DFT results

With DFT-LDA, we obtain for rutile-type TiO$_{2}$ with 2 Zr substituted for Ti per 8 formula units (single SQS, zero stress, space group P1, ideal rutile axes with a ≤ b) (remark: not checked against measurements; the cell is polar, so this may be a frozen ferroelectric's response; undoped rutile TiO2 comes out much too soft; includes local shifts around the defects) an ionic polarization from formal charges of 5.8 μC/cm². Calculations on Ba-alloyed SrTiO$_{3}$ perovskite with 1 Ba on the Sr sublattice per 4 formula units ((001) film at +1% biaxial strain, space group Pmm2, pseudocubic axes a ≤ b) with DFT (PBEsol) (remark: not checked against measurements; for one orientation of the dopants; the cell is polar, so this may be a frozen ferroelectric's response; its symmetry isn't settled; omits the quantum motion that keeps real SrTiO3 non-polar; includes local shifts around the defects) yield an ionic polarization from formal charges of 21.7 μC/cm². Calculations on rutile TiO2 with 1 S for O in 8 formula units (stress-free, space group Cm, the ideal rutile cell's axes a ≤ b) with r²SCAN+rVV10 (remark: not checked against measurements; the cell is polar, so this may be a frozen ferroelectric's response; undoped rutile TiO2 comes out much too soft; includes local shifts around the defects) yield an ionic polarization from formal charges of 28.7 μC/cm². Calculations on Zr-alloyed SrTiO$_{3}$ perovskite with 1 Zr on the Ti sublattice per 8 formula units (stress-free, space group R3, pseudocubic axes a ≤ b ≤ c) with DFT-LDA (remark: not checked against measurements; the cell is polar, so this may be a frozen ferroelectric's response; omits the quantum motion that keeps real SrTiO3 non-polar; includes local shifts around the defects) yield an ionic polarization from formal charges of 13.9 μC/cm². With DFT-LDA, we obtain for SrTiO$_{3}$ in the perovskite structure with 1 La and 1 Ga substituting for Sr and Ti, respectively, per 8 f.u. (one SQS supercell relaxed to zero stress, P1 symmetry, pseudocubic a ≤ b ≤ c) (remark: not checked against measurements; functionals disagree on how polar it is; the cell is polar, so this may be a frozen ferroelectric's response; omits the quantum motion that keeps real SrTiO3 non-polar; includes local shifts around the defects) an ionic polarization from formal charges of 1.3 μC/cm². Calculations on (Be, Ta) co-doped rutile TiO$_{2}$ with 1 Be and 2 Ta on Ti sites in 8 formula units (most stable of the configurations tested, unstressed, monoclinic Cm, axes as in ideal rutile with a ≤ b) with DFT (PBEsol) (remark: not checked against measurements; the rutile cell is partly reconstructed; the cell is polar, so this may be a frozen ferroelectric's response; undoped rutile TiO2 comes out much too soft; includes local shifts around the defects) yield an ionic polarization from formal charges of 19.8 μC/cm². Calculations on perovskite SrTiO3 ((111) film clamped to the lattice of SrIrO3, space group Cc, pseudocubic axes a ≤ b ≤ c) with DFT-LDA (remark: not checked against measurements; functionals disagree on how polar it is; the cell is polar, so this may be a frozen ferroelectric's response; omits the quantum motion that keeps real SrTiO3 non-polar) yield an ionic polarization from formal charges of 7.9 μC/cm². With r²SCAN+rVV10, we obtain for a rutile cell of 8 TiO$_{2}$ formula units with substitution of 2 Sb for Ti and 2 N for O (stress-free Imm2 phase, lowest-energy configuration sampled, parent rutile axes ordered a ≤ b) (remark: not checked against measurements; functionals disagree on whether it's polar; the cell is polar, so this may be a frozen ferroelectric's response; undoped rutile TiO2 comes out much too soft; includes local shifts around the defects) an ionic polarization from formal charges of 7.3 μC/cm². Calculations on Ca-alloyed BaZrO$_{3}$ perovskite with 4 Ca on the Ba sublattice per 8 formula units (one stress-free SQS supercell, Pm symmetry, a$_{pc}$ ≤ b$_{pc}$ ≤ c$_{pc}$) with r²SCAN+rVV10 (remark: not checked against measurements; the perovskite cell's tilts and polarity may come from its cation order; the cell is polar, so this may be a frozen ferroelectric's response; includes local shifts around the defects) yield an ionic polarization from formal charges of 7.1 μC/cm². With DFT (PBEsol), we obtain for SrTiO$_{3}$ in the perovskite structure with 1 La and 1 Al substituting for Sr and Ti, respectively, per 4 f.u. (energetically most favorable arrangement found, (001) epilayer at +3% biaxial strain, P1 space group, pseudocubic frame with a ≤ b) (remark: not checked against measurements; for one orientation of the dopants; the cell is polar, so this may be a frozen ferroelectric's response; omits the quantum motion that keeps real SrTiO3 non-polar; includes local shifts around the defects) an ionic polarization from formal charges of 18.8 μC/cm². With DFT-LDA, we obtain for rutile-type TiO$_{2}$ with 1 Te substituted for Ti per 8 formula units (stress-free, space group C2/m, the ideal rutile cell's axes a ≤ b) (remark: not checked against measurements; functionals disagree on whether it's polar; undoped rutile TiO2 comes out much too soft; includes local shifts around the defects) an ionic polarization from formal charges of 0.0 μC/cm². With DFT (PBEsol), we obtain for Ca-alloyed RP Sr$_{3}$Ti$_{2}$O$_{7}$ (2 Sr → Ca per 2 f.u.) (lowest arrangement found, stress-free, space group Cc, the ideal Ruddlesden-Popper cell's axes a ≤ b) (remark: not checked against measurements; the cell is polar, so this may be a frozen ferroelectric's response; includes local shifts around the defects) an ionic polarization from formal charges of 10.5 μC/cm².